{"compound": "Si3Ge (space group P-4m2) in which Pb replaces 1.04% of the Si atoms (3.8×10²⁰ cm⁻³)", "system": "ordered (non-random) alloy, ordered array of neutral dopants, site adjacent to 2 Si and 2 Ge atoms, undoped-host r2SCAN cell, site point group C2v, SOC off", "method": "HSE06 on r²SCAN geometries", "remark": "not checked against measurements; another form is close in energy, and other methods may prefer it", "energy of the conduction valley at 0.33 of the way from Γ to Z relative to the band edge (undoped host) [eV]": 0.180, "change on doping in the energy of the conduction valley at 0.33 of the way from Γ to Z relative to the band edge [eV]": -0.003}
{"compound": "Si3Ge (space group P-4m2) in which Pb replaces 6.25% of the Ge atoms (7.5×10²⁰ cm⁻³)", "system": "ordered alloy, periodically repeated neutral dopants, lattice constants fixed at the undoped r2SCAN values, no SOC", "method": "LAK on r²SCAN geometries", "remark": "not checked against measurements", "energy of the conduction valley at 0.33 of the way from Γ to Z relative to the band edge (undoped host) [eV]": 0.156, "change on doping in the energy of the conduction valley at 0.33 of the way from Γ to Z relative to the band edge [eV]": 0.046}